Simulation summary

At the r²SCAN+rVV10 level, triclinic ScNiZn3Bi4 (P1, triclinic) shows a net magnetization of 0.00 μB per atom.

According to r²SCAN+U, cubic LaCuO3 (Fd-3m, cubic) has a net magnetization of 0.00 μB per atom.

At the r2SCAN level, body-centered tetragonal zinc monoxide shows a net magnetization of 0.00 μB per atom. When ZnO (P63mc) is measured, the saturation moment per atom is 0.0045 μB (298 K, defect-induced magnetism, 480 nm thick film, maximum versus thickness; bulk is diamagnetic, SQUID magnetometry).

According to r2SCAN, ZnGa2SiO6 (P21/c) has a net magnetization of 0.00 μB per atom.

At the r²SCAN+rVV10 level, monoclinic CsBiSe2 (C2/c, monoclinic) shows a net magnetization of 0.00 μB per atom.

At the r²SCAN+U level, BaMnF4 (Cmc21) shows a net magnetization of 0.00 μB per atom.

According to r²SCAN+D4, rhombohedral antimony arsenide (R-3m, rhombohedral) has a net magnetization of 0.00 μB per atom.

According to r²SCAN+rVV10, monoclinic SeI2O6 (C2/c, monoclinic) has a net magnetization of 0.00 μB per atom.

According to r²SCAN+rVV10, Ga3Te2 (R3m) has a net magnetization of 0.00 μB per atom.

At the r2SCAN level, hexagonal Er2NiAs2 (P6_3/mmc, hexagonal) (remark: 4f moments left out) shows a net magnetization of 0.00 μB per atom.

At the r2SCAN level, SmCo2Be2 (I4/mmm) (remark: 4f moments left out) shows a net magnetization of 0.00 μB per atom.

According to r2SCAN, orthorhombic Ti3C (Immm, orthorhombic) has a net magnetization of 0.00 μB per atom.

According to r2SCAN, rhombohedral MgAl2SiO6 (R-3, rhombohedral) has a net magnetization of 0.00 μB per atom.

According to r²SCAN+rVV10, rhombohedral Rh2SiSe5 (R-3m, rhombohedral) has a net magnetization of 0.00 μB per atom.

According to HSE06+D3, orthorhombic ordered GeSe0.8S0.2 (Cmcm, orthorhombic) has a net magnetization of 0.00 μB per atom.

At the r2SCAN level, hexagonal ZrTi2C (P6_3/mmc, hexagonal) shows a net magnetization of 0.00 μB per atom.